Simulation summary

Co2MgNNi [P4/mmm, #123]; PET-OMat-S (machine-learned potential); ΔEf: -0.17 eV atom⁻¹
B3AlP2As2 [R3m]; PET-MAD-S 1.6 (machine-learned potential); ΔEf: -0.16 eV atom⁻¹
CHf2Sn [R-3m, #166]; optB86b-vdW; ΔEf: -0.79 eV atom⁻¹
Ba4Cu2PSb3 [Cm, #8]; LDA (remark: doubtful: it includes the strain energy of another functional's geometry); ΔEf: -0.77 eV atom⁻¹